tetragonal BaCoPtP2 (space group I-4m2); DFT (PBEsol) (remark: without LO-TO splitting); highest zone-center phonon frequency: 365 cm⁻¹
tetragonal Zr3PdZn2 (space group P4/mmm); DFT (r2SCAN); formation energy: -0.40 eV per atom
tetragonal FeCo3Ga4 (space group P4/mmm); DFT (PBEsol); shear modulus (Hill average): 95.60 GPa; Young's modulus (Hill average): 247.6 GPa; elastic constant C11: 281.9 GPa; elastic constant C12: 167.7 GPa; elastic constant C13: 154.7 GPa; elastic constant C33: 292.1 GPa
α-tin, -2% axial strain in the [110] direction; hybrid DFT (HSE06) (remark: doubtful); calculated band gap: 0.25 eV [measured: unstrained Sn (α, Fd-3m): band gap = 0.0 eV (0 K)]